Crystal	Space group	System	Method	Remark	Result
gas-phase reaction TiF3Cl → TiF3 + Cl	-	-	CCSD(T)//PBE0-D3(BJ)	-	bond-breaking enthalpy at 298 K 387.9 kJ/mol
gas-phase reaction Ga(OMe) → GaH + HCHO	-	-	ωB97M(2)//PBE0-D3(BJ)	not checked against measurements	ΔH_rxn at 298 K 218.5 kJ/mol
SrCu2Ge2	I4/mmm	r2SCAN structure	LAK	-	average carrier speed at the Fermi level 9.03 ×10⁵ m/s
H/Ru(0001) (θ = 1 ML, fcc hollows)	-	reaction SiMe3(NMe2) → SiMe3* + NMe2* (SiMe3(NMe2) = (dimethylamino)trimethylsilane), cell footprint 1.01 nm², gas pressure set to 10 Pa	transition-state theory on optB88-vdW//r2SCAN+rVV10	r2SCAN+rVV10 missed its lab check on sticking probabilities; another reaction may be faster; with estimated vibrations	log k (base 10, k in s⁻¹) for the surface reaction from the adsorbed state at 250 °C -9.9
aqueous cleavage of the Si-F bond of Si(OSiH3)2(OH)-F (a cluster model of fluorinated SiO2) by water	-	3 additional explicit water molecules, pure water, associative mechanism	ωB97M-V/SMD//B3LYP-D4	this method missed its lab check	electronic energy of the pre-reaction complex with respect to the separated reactants -37.5 kJ/mol; electronic energy of TS1 (Si–O bond formation) relative to the isolated reactants -13.9 kJ/mol; relative electronic energy of the first intermediate (adduct, separated reactants = 0) -25.9 kJ/mol; Eel(TS2, 3 H transfers) − Eel(separated reactants) 5.9 kJ/mol; ΔE_elec of INT2 (adduct) vs. separated reactants -16.6 kJ/mol; electronic energy of the third transition state relative to the separated reactants (Si-F breaks and 2 H transfers) 7.2 kJ/mol
amorphous Si3N4 surface with 4.3 NH2 nm⁻² and 4.3 NH nm⁻²	-	bis(ethylcyclopentadienyl)ruthenium adsorbed on a full inhibitor layer of hexafluoroacetylacetone (enol) (bound by Hhfac + NH2* → C5HO2F6* + NH3; 1.7 per nm²), less one molecule per cell,, 1.16 nm² surface unit cell	HSE06-D3(BJ)//r2SCAN+rVV10	not checked against measurements; one patch of a glass that a learned potential made; the slab has a lower form	molecular adsorption energy (negative if bound) -1.27 eV
clean c-TaN(100) with a distorted structure	-	O atom (bonded to Ta of the surface) of reacted N2O (split into N2 (on Ta) and O (on Ta)), 0.65 nm⁻² coverage	r2SCAN ΔSCF on r2SCAN+rVV10 geometries	not checked against measurements; the thin slab distorts; the surface is metastable, as it has a lower form; the slab is probably too thin, so it may be 0.4 eV off; other products may be lower	O 1s binding energy plus the adsorbate-free surface's work function minus the 1s binding energy of O bonded to N in gaseous N2O -8.49 eV; O 1s XPS shift due to initial-state effects, relative to N-bound O in N2O vapor, after adding the work function of the surface without adsorbate -3.85 eV; O 1s BE shift due to final-state effects, referenced to O bound to N in N2O vapor (WF of the adsorbate-free surface added to the BE) -4.64 eV
hexagonal HfPtAl	No. 189	geometry optimized at the r²SCAN level	HSE06 + Boltzmann transport with a constant mean free path	the same calculation in r2SCAN missed its lab check; so anisotropic that a polycrystal's value can lie far from the mean	apparent carrier concentration from the magnitude of the mean Hall coefficient at 295 K 1.12 ×10²² cm⁻³; Hall mobility at 295 K divided by the mean free path in nm 3.50 cm²/(V s)